DFT results

Within PBEsol+D3(BJ), Al3 Mg2 Sb3 Te3 Zn1 (space group Cm) (remark: doubtful: it includes the strain energy of another functional's geometry) is found to have an energy of mixing from ZnAlSbTe and MgAlSbTe in the R3m structure of 2.558 meV/atom.
An atomically thin sheet of Hf2 S3 Se3 Ta1 (space group R3) (N = 2 layers) was studied in HSE06+D3(BJ), where its theoretical band gap equals 0.00 eV.
Within SG4, Ba substituting for Y in AlB2-type YB2 (space group P6/mmm) (1 in 8) (remark: doubtful: it includes the strain energy of another functional's geometry) is found to have a substitution energy of 4.75 eV.
A neutral palladium-on-hafnium antisite defect (Pd_Hf) in Hf1 In1 Pd6 (space group P4/mmm) (periodic cell with 32 atoms) was studied in PBEsol+SOC, where its density of states within about 0.4 eV of the Fermi level equals 0.707 states/eV per atom.
Within HISS, the (110) surface of Ti2Nb2CN3 (space group P4/mmm) (4.3 Å film) is found to have a density of states within about 0.2 eV of the Fermi level of 0.463 states/eV per atom.
Within DFT (PBEsol), Ba3 O9 Sc2 Zr1 (space group P3̄m1) is found to have a density of states within about 0.4 eV of the Fermi level of 0.803 states/eV per atom, a shear modulus (Hill average) of 71.30 GPa, a Young's modulus (Hill average) of 182.0 GPa, an elastic constant C11 of 225.7 GPa, an elastic constant C12 of 84.35 GPa and an elastic constant C13 of 96.54 GPa.
A (001) slab of Ge2 Mo1 Si4 Ta2 (space group C2) (t_film = 19.8 Å) was studied in DFT (PBEsol), where its density of states within about 0.2 eV of the Fermi level equals 0.510 states/eV per atom.
F18 Ga3 Nb1 V2 (space group P1̄) was studied in DFT (PBEsol) (remark: doubtful), where its hole mass (harmonic mean over directions) equals 0.749 m_e.
A (110) slab of Ni3 Ru1 Y4 (space group P4/mmm) (t_film = 4.7 Å) was studied in r2SCAN+rVV10, where its work function equals 3.12 eV.
Sb1 Sc1 Se1 (space group P4/nmm) was studied in DFT (PBEsol), where its theoretical band gap equals 0.00 eV.
Within DFT (PBEsol), Al1 O4 Sr2 (space group I4/mmm) is found to have an energy of formation of -2.75 eV per atom.
Fe9PtPd2 (space group P-3m1) was studied in DFT (PBEsol), where its density of states within about 0.4 eV of the Fermi level equals 1.187 states/eV per atom, its spin polarisation near the Fermi level equals -38.28 % and its largest spin moment on one atom equals 2.664 μB.